DFT results

Formula & Symmetry & System & Theory & net spin magnetisation per cell [μ_B] & Maximum atom-resolved spin moment [μ_B] \\
\hline
ZrGe2N4 & Cc & Sc substituting for Zr, 1 in 4 & DFT (LDA) & 1 & 0.624 \\